{"formula": "Cr4Mg", "sg": "#87", "case": "cell parameters taken from Cr4Al", "xc": "HSEsol+SOC", "calculated energy band gap [eV]": 0.00}
{"formula": "MgAuSn2", "sg": "#63", "xc": "revTPSS", "electronic density of states near the Fermi level (within about 0.2 eV) [states/eV per atom]": 0.414}
{"formula": "C14H14N4O6", "sg": "P-1", "case": "-2.4% uniaxial strain along [010]", "xc": "r2SCAN+D3(BJ)", "electron effective mass m* [m₀]": 4.23}
{"formula": "full-Heusler MnCo2Ge", "case": "-2% biaxial strain parallel to (111)", "xc": "HSE", "average volume per atom [A^3/atom]": 11.4}
{"formula": "Ni3Pt4Cu", "sg": "#123", "xc": "GGA-PBEsol", "ΔE_f [eV atom⁻¹]": -0.09}
{"formula": "IrTl2PO8", "sg": "#65", "xc": "HSE", "remark": "doubtful: the run may have ended in a false, metastable or unconverged electronic or spin state", "highest spin moment of any atom [μ_B]": 1.131}
{"formula": "Ti3Se", "sg": "#63", "xc": "MACE-MPA-0 (machine-learned potential)", "average volume per atom [A^3/atom]": 16.4}
{"formula": "CaAgSb", "sg": "#62", "case": "(001) plane strained biaxially by +1.5%, remaining dimensions unchanged", "xc": "HSE", "mean nearest-neighbor separation [Å]": 2.998, "minimum first-shell distance around Sb [Å]": 2.887, "d_max from Sb to its first coordination shell [Å]": 3.336}
{"formula": "Fe7Ir3PdNi3", "sg": "#99", "xc": "r²SCAN", "remark": "doubtful", "average volume per atom [A^3/atom]": 12.6}
{"formula": "ordered Mg0.5Zn0.5O", "sg": "#8", "case": "+1.6% biaxial strain parallel to (001)", "xc": "r²SCAN", "total energy per atom referenced to zero strain [meV per atom]": 3.503, "average in-plane stress (tensile positive) [GPa]": 2.974}
{"formula": "SrCuMnGe2", "sg": "#119", "case": "uniaxial [001] strain of +1%", "xc": "LDA", "electronic density of states near the Fermi level (within about 0.2 eV) [states/eV per atom]": 0.599, "spin polarisation of the electronic states near the Fermi level [%]": -3.70, "highest spin moment of any atom [μ_B]": 2.697, "MAE per atom (> 0 for easy axis) [meV per atom]": -0.022, "MAE per unit volume (positive for easy-axis anisotropy) [MJ/m³]": -0.197, "orbital magnetic moment of the most magnetic element [μ_B]": 0.019}
{"formula": "Cd3PtAu2", "sg": "P4/mmm", "xc": "HSE", "calculated energy band gap [eV]": 0.00}
{"formula": "Pt8Li", "sg": "#139", "xc": "HSE", "electronic density of states near the Fermi level (within about 0.2 eV) [states/eV per atom]": 0.612}
{"formula": "CsKLiSb", "sg": "#11", "case": "cell parameters taken from CsRbLiSb", "xc": "PET-MAD-S 1.6+D3(BJ) (machine-learned potential)", "Hill-averaged shear modulus G_H [GPa]": 7.02, "aggregate Young's modulus Y (VRH) [GPa]": 17.48, "ν_VRH": 0.244, "longitudinal wave velocity of the polycrystalline aggregate [km/s]": 2.574, "S-wave velocity of the polycrystalline material [km/s]": 1.498, "θ_D^el [K]": 144.8}
{"formula": "Mo3Pt2NiSi3", "sg": "P3m1", "xc": "HSE", "calculated energy band gap [eV]": 0.00}
{"formula": "BaCoS2O8", "sg": "R-3", "xc": "WC", "highest spin moment of any atom [μ_B]": 2.617}
{"formula": "Sr3MgZr4O12", "sg": "#111", "xc": "r²SCAN", "remark": "doubtful", "orientationally averaged effective hole mass (harmonic average) [m₀]": 1.182}
{"formula": "ordered Al0.5Ga0.5", "sg": "#166", "case": "-1% biaxial strain parallel to (0001)", "xc": "HSE", "remark": "doubtful: the k-mesh, or the interpolation on it, may be too coarse", "average volume per atom [A^3/atom]": 16.9}
{"formula": "MgTi3Ir2NiIn2", "sg": "Amm2", "xc": "r²SCAN", "electronic density of states near the Fermi level (within about 0.2 eV) [states/eV per atom]": 0.450, "Hill-averaged shear modulus G_H [GPa]": 61.21, "aggregate Young's modulus Y (VRH) [GPa]": 161.7, "ν_VRH": 0.321, "longitudinal wave velocity of the polycrystalline aggregate [km/s]": 4.934, "S-wave velocity of the polycrystalline material [km/s]": 2.534}
{"formula": "Nb5Te2", "sg": "#139", "xc": "r2SCAN+D3(BJ)", "average volume per atom [A^3/atom]": 20.8}
{"formula": "ordered Sn0.0625Ge0.875Si0.0625", "sg": "#156", "xc": "PET-OMat-S (machine-learned potential)", "compression modulus [GPa]": 54}
{"formula": "Nb5Rh", "sg": "#12", "xc": "GGA-PBEsol", "average volume per atom [A^3/atom]": 16.8}
{"formula": "Ti2CoZn", "sg": "#123", "xc": "r2SCAN+rVV10", "average volume per atom [A^3/atom]": 13.9}
{"formula": "La2Au6Al", "sg": "P-3m1", "xc": "LDA", "electronic density of states near the Fermi level (within about 0.2 eV) [states/eV per atom]": 0.437}